Simulation summary

We ran LAK + Boltzmann transport with a constant mean free path on Hf2 Pt3 [No. 139] (r²SCAN geometry) (remark: the same calculation in r2SCAN missed its lab check; the lattice has imaginary phonons at 295 K in one or more functionals) and found that its n<sub>H</sub>(295 K) from the magnitude of the mean Hall coefficient is 6.70 ×10²² cm⁻³ and its ratio of Hall mobility to mean free path (in nm) at 295 K is 0.699 cm2/V·s.

We ran r²SCAN on an In atom (bonded to 5 O; 3.81 Å from the defect) at an O vacancy holding one H (charge +1; as H on metal; the missing O was bonded to 3 Ga and 1 Zn; nearest metals Ga at 2.1 Å, Zn at 2.2 Å, Ga at 2.4 Å, Ga at 2.5 Å and Ga at 3.1 Å) in a-InGaZnO<sub>4</sub> at a low density of 5.53 g/cm³ (remark: not checked against measurements; a learned potential made the glass; the structure isn't a minimum in HSE06; without the cell's charged background, about 0.2 eV higher per unit of positive charge; with the core hole its sign may differ) and found that its initial-state ΔBE(In 1s) vs. the In mean in the defect-free film is -0.04 eV and its defect-induced initial-state shift in the In 1s binding energy of the same atom is 0.02 eV.

When atomic H adsorbed on bare C54-TiSi2(001) (adsorbate density 0.64 nm^-2) is calculated with optB88-vdW (remark: not checked against measurements; the thin slab distorts; the surface is metastable, as it has a lower form), the adsorbate binding energy E<sub>b</sub> (more negative = stronger binding) is -2.63 eV and the adsorption energy relative to ½ H<sub>2</sub> is -0.21 eV.

When MoOF4 adsorbed on TiN(111) capped by 1 ML O in the next-layer N positions, with one in three O bearing H (0.93 nm² supercell) is calculated with transition-state theory on optB88-vdW//r2SCAN+rVV10 (remark: not checked against measurements; crowded by its periodic images; the adsorbed molecule is an ion), the Arrhenius activation energy E<sub>a</sub>,des for desorption of the intact molecule, T = 250 °C is 1.52 eV, the base-10 logarithm of the rate constant for desorption of the intact molecule in s⁻¹ at 150 °C is -1.0, the base-10 logarithm of the rate constant for desorption of the intact molecule in s⁻¹ at 250 °C is 2.5, the base-10 logarithm of the rate constant for desorption of the intact molecule in s⁻¹ at 350 °C is 4.8 and the base-10 logarithm of the rate constant for desorption of the intact molecule in s⁻¹ at 450 °C is 6.5.

We ran RPBE ΔSCF on r2SCAN+rVV10 geometries on a surface Co atom (bonded to H and 9 Co; level with the adsorbate-free surface's top heavy atom; one of 2 alike) beside reacted Si2H6 (split into H4Si2 (on Co) and 2 × H (on Co)) on bare Co(0001) (coverage 1.19 per nm²) (remark: its lab check passed, but had no case like this; its calibration, in a metal, may not carry over; other products may be lower; about the mean of a spin-split line) and found that its Co 2p3/2 XPS peak position on a Fermi-referenced binding-energy scale calibrated with one measured line is 778.15 eV.

We ran r2SCAN+rVV10 on the etch step (*Ge)2(*GeH)GeH + HF(g) + H2O(g) → (*Ge)2GeHF + *GeH2 + H2O(g) (HF breaking the Ge-Ge dimer bond, with H2O as the proton's relay) on Ge(100)-(2×1), with one H on each dimer atom (1.28 nm² cell) (remark: not checked against measurements) and found that its energy of co-adsorption of both molecules prior to reaction (exothermic negative) is -0.76 eV, its ΔE<sub>rxn</sub> with reactants and products at infinite separation is -0.34 eV, its energy of reaction from infinitely separated reactants to surface-bound products prior to desorption is -0.71 eV and its desorption energy of the gas-phase product is 0.36 eV.

When the reaction O-H* + BCl3 → O-BCl2* + HCl on OH-terminated amorphous HfO<sub>2</sub> (6.7 OH nm⁻²) (1.19 nm² supercell) is calculated with optB88-vdW//r2SCAN+rVV10 (remark: not checked against measurements; one patch of a glass that a learned potential made), the reaction energy between isolated reactants and isolated products is -1.02 eV.

When the reaction MoOF4 → MoOF3* + F* on bare Mo(110) (1.12 nm² cell) is calculated with r2SCAN+rVV10 (remark: not checked against measurements), the reaction energy with the products still adsorbed and the surface annealed, referenced to the separated reactants is -4.78 eV.